Calculated properties

| Compound | System | Theory | Remark | ε(+3/+1) − E$_{VBM}$ (monolayer WS$_2$) [eV] |
|---|---|---|---|---|
| an O vacancy with added N near the interface of amorphous HfO2 on monolayer WS2 | 1.1 Å into the amorphous HfO2 from interface 1 | HISS | one site in one model; the defect moves or rebonds away from this site; the same calculation in HSE06 missed its lab check | 0.38 |